DFT results

r2SCAN+rVV10 predicts that hexafluoroacetylacetone (enol) adsorbed on fluorinated monoclinic HfO2(-111), with 18.3 F per nm² (coverage 0.76 per nm², intact) (remark: the surface is metastable, as it has a lower form; a bond of the surface opens) has a minimum O-Hf distance between adsorbate O and surface Hf of 2.29 angstrom, a length of the shortest O-H···F H-bond, measured from the adsorbate H atom to the acceptor of 1.71 angstrom, a largest Δr(O–H) upon adsorption of -0.025 angstrom, a largest change in C-C bond length on adsorption of -0.022 angstrom and a largest Δr(C–O) upon adsorption of 0.017 angstrom.